Calculated properties

| formula | case | method | remark | result |
|---|---|---|---|---|
| bare Re(0001) | ordered monolayer of the amine C10H6F17N (R-NH2 → RNH2*, R = 1H,1H,2H,2H-perfluorodecyl), 2.54 molecules per nm², 1 per cell | BEEF-vdW on rev-vdW-DF2 geometries | this kind of calculation missed its lab check; such changes were mostly too negative | ΔWF upon coating -1.23 eV |
| bare Rh(111) | ordered monolayer of the amine C4H11N (R-NH2 → RNH2*, R = butyl), 4.02 molecules per nm², 1 per cell | BEEF-vdW on rev-vdW-DF2 geometries | this kind of calculation missed its lab check; such changes were mostly too negative | ΔWF upon coating -2.78 eV |
| clean platinum (111) surface | ordered monolayer of the phosphonic acid C6H7O3P (R-PO(OH)2 → RPO3* + H2, R = phenyl), 5 × 10¹⁴ molecules/cm², 2 per cell | optB88-vdW on rev-vdW-DF2 geometries | this kind of calculation missed its lab check; such changes were mostly too negative; noisy by about 0.05 eV | ΔWF upon coating -1.86 eV |
| adsorbate-free rutile-type SnO₂(110) | ordered monolayer of the alcohol C4H10O (R-OH → RO* + H*, R = butyl, H* on a surface anion), 2.33 × 10¹⁴ molecules/cm², 1 per cell | rev-vdW-DF2 | this kind of calculation missed its lab check; sensitive to the slab's thickness; such changes were mostly too negative | ΔΦ (vacuum level shift, no band bending) -1.25 eV |
| TiO₂ (anatase, (101) surface, no adsorbates) | ordered monolayer of the thiol C7H8S (R-SH → RS* + H*, R = benzyl, H* on a surface anion), 5.17 × 10¹⁴ molecules/cm², 2 per cell | optB88-vdW on rev-vdW-DF2 geometries | this kind of calculation missed its lab check; such changes were mostly too negative; protons moved, so the layer isn't quite the equation's product | ΔΦ (vacuum level shift, no band bending) -1.23 eV |
| clean tungsten (110) surface | ordered monolayer of the carboxylic acid C11H5F17O2 (R-COOH → RCOO* + ½ H2, R = 1H,1H,2H,2H-perfluorodecyl), 3.54 × 10¹⁴ molecules/cm², 1 per cell | BEEF-vdW on rev-vdW-DF2 geometries | this kind of calculation missed its lab check; such changes were mostly too negative; a carboxylate has bent over, and binds through its carbon too | ΔWF upon coating 0.71 eV |
| clean palladium (111) surface | ordered monolayer of the thiol C10H5F17S (R-SH → RS* + ½ H2, R = 1H,1H,2H,2H-perfluorodecyl), 2.54 × 10¹⁴ molecules/cm², 1 per cell | r2SCAN+rVV10 on rev-vdW-DF2 geometries | this kind of calculation missed its lab check; r2SCAN+rVV10's magnetism here may be an artefact; such changes were mostly too negative | ΔWF upon coating -0.24 eV |
| bare wurtzite ZnO(10-10) | ordered monolayer of the phosphonic acid C11H23O3P (R-PO(OH)2 → RPO3H* + H*, R = undec-10-enyl, H* on a surface anion), 2.39 molecules per nm², 2 per cell | BEEF-vdW on rev-vdW-DF2 geometries | this kind of calculation missed its lab check; such changes were mostly too negative; protons moved, so the layer isn't quite the equation's product | ΔΦ (vacuum level shift, no band bending) 0.14 eV |
| bare TiC(100) | ordered monolayer of the amine C8H19N (R-NH2 → RNH2*, R = octyl), 3.57 molecules per nm², 1 per cell | BEEF-vdW on rev-vdW-DF2 geometries | this kind of calculation missed its lab check; such changes were mostly too negative | ΔWF upon coating -1.94 eV |
| bare tetragonal SrTiO3(001), TiO2-ended | ordered monolayer of the phosphonic acid C4H11O3P (R-PO(OH)2 → RPO3H* + H*, R = butyl, H* on a surface anion), 4.95 × 10¹⁴ molecules/cm², 3 per cell | rev-vdW-DF2 | this kind of calculation missed its lab check; such changes were mostly too negative; a proton has passed between the heads, so the equation gives their average form | ΔΦ (vacuum level shift, no band bending) -0.83 eV |
| clean TiN(100) surface | ordered monolayer of the alkyne C12H5F17 (R-C≡CH → RCC* + ½ H2, R = 1H,1H,2H,2H-perfluorodecyl), 3.74 × 10¹⁴ molecules/cm², 2 per cell | rev-vdW-DF2 | this kind of calculation missed its lab check; such changes were mostly too negative | ΔWF upon coating 2.47 eV |
| clean ruthenium (0001) surface | ordered monolayer of the amine C10H6F17N (R-NH2 → RNH2*, R = 1H,1H,2H,2H-perfluorodecyl), 2.65 × 10¹⁴ molecules/cm², 1 per cell | r2SCAN+rVV10 on rev-vdW-DF2 geometries | this kind of calculation missed its lab check; such changes were mostly too negative | ΔWF upon coating -1.32 eV |
| bare AlN(10-10) | ordered monolayer of the thiol C11H25NS (R-SH → RS* + H*, R = 11-aminoundecyl, H* on a surface anion), 3.24 molecules per nm², 1 per cell | r2SCAN+rVV10 on rev-vdW-DF2 geometries | this kind of calculation missed its lab check; such changes were mostly too negative | ΔΦ (vacuum level shift, no band bending) -1.81 eV |
| clean nickel (111) surface | ordered monolayer of the phosphonic acid C11H26NO3P (R-PO(OH)2 → RPO3H* + ½ H2, R = 11-aminoundecyl), 3.21 × 10¹⁴ molecules/cm², 1 per cell | BEEF-vdW on rev-vdW-DF2 geometries | this kind of calculation missed its lab check; such changes were mostly too negative | ΔWF upon coating -1.34 eV |
| diamond(111) surface whose top C atoms each carry one H | ordered monolayer of the alkene C20H40 (C-H* + R-CH=CH2 → C-CH2CH2R*, R = octadecyl), 3.65 × 10¹⁴ molecules/cm², 1 per cell | r2SCAN+rVV10 on rev-vdW-DF2 geometries | this kind of calculation missed its lab check; such changes were mostly too negative | ΔΦ (vacuum level shift, no band bending) -0.34 eV |
| clean NiAl(110) surface | ordered monolayer of the carboxylic acid C19H38O2 (R-COOH → RCOO* + ½ H2, R = octadecyl), 3.46 × 10¹⁴ molecules/cm², 2 per cell | optB88-vdW on rev-vdW-DF2 geometries | this kind of calculation missed its lab check; such changes were mostly too negative; noisy by about 0.05 eV | ΔWF upon coating -1.55 eV |
| bare Ag(111) | ordered monolayer of the phosphonic acid C6H6F9O3P (R-PO(OH)2 → RPO3H* + ½ H2, R = 1H,1H,2H,2H-perfluorohexyl), 2.78 molecules per nm², 1 per cell | optB88-vdW on rev-vdW-DF2 geometries | this kind of calculation missed its lab check; such changes were mostly too negative; noisy by about 0.05 eV | ΔWF upon coating 1.07 eV |
| clean niobium (110) surface | ordered monolayer of the amine C4H11N (R-NH2 → RNH2*, R = butyl), 4.34 × 10¹⁴ molecules/cm², 1 per cell | optB88-vdW on rev-vdW-DF2 geometries | this kind of calculation missed its lab check; such changes were mostly too negative; noisy by about 0.05 eV | ΔWF upon coating -2.48 eV |
| clean RuO₂(110) surface | ordered monolayer of the thiol C8H18S (R-SH → RS* + H*, R = octyl, H* on a surface anion), 5.1 × 10¹⁴ molecules/cm², 2 per cell | r2SCAN+rVV10 on rev-vdW-DF2 geometries | this kind of calculation missed its lab check; r2SCAN+rVV10's magnetism here may be an artefact; such changes were mostly too negative; a packing that reacted further is lower, so the layer may not last; without spin, though the layer may be magnetic | ΔWF upon coating -2.15 eV |
| 4H-SiC(0001), with one OH on each top Si atom | ordered monolayer of the aminosilane C15H35NSi (O-H* + R-SiMe2(NMe2) → O-SiMe2R* + HNMe2, R = undecyl), 2.04 molecules per nm², 1 per cell | optB88-vdW on rev-vdW-DF2 geometries | this kind of calculation missed its lab check; on the hexagonally stacked one of this polytype's two terraces; such changes were mostly too negative; the uncoated slab has two close forms, which differ in work function | ΔΦ (vacuum level shift, no band bending) 0.04 eV |
| bare WC(0001), ending in W | ordered monolayer of the thiol C8H18S (R-SH → RS* + ½ H2, R = octyl), 5.47 molecules per nm², 2 per cell | BEEF-vdW on rev-vdW-DF2 geometries | this kind of calculation missed its lab check; such changes were mostly too negative | ΔWF upon coating -2.29 eV |
| clean GaN(101̄0) surface | ordered monolayer of the phosphonic acid C7H9O3P (R-PO(OH)2 → RPO3H* + H*, R = benzyl, H* on a surface anion), 3.04 × 10¹⁴ molecules/cm², 1 per cell | BEEF-vdW on rev-vdW-DF2 geometries | this kind of calculation missed its lab check; such changes were mostly too negative; protons moved, so the layer isn't quite the equation's product | ΔΦ (vacuum level shift, no band bending) 0.84 eV |
| clean copper (110) surface | ordered monolayer of the thiol C10H5F17S (R-SH → RS* + ½ H2, R = 1H,1H,2H,2H-perfluorodecyl), 2.79 × 10¹⁴ molecules/cm², 1 per cell | r2SCAN+rVV10 on rev-vdW-DF2 geometries | this kind of calculation missed its lab check; without the metal adatoms that real thiolates bind; such changes were mostly too negative; a thicker slab binds a little more weakly | ΔWF upon coating 0.32 eV |
| bare RuAl(110) | ordered monolayer of the alkyne C14H26 (R-C≡CH → RCC* + ½ H2, R = dodecyl), 3.19 molecules per nm², 2 per cell | BEEF-vdW on rev-vdW-DF2 geometries | this kind of calculation missed its lab check; r2SCAN+rVV10's magnetism here may be an artefact; such changes were mostly too negative | ΔWF upon coating -0.97 eV |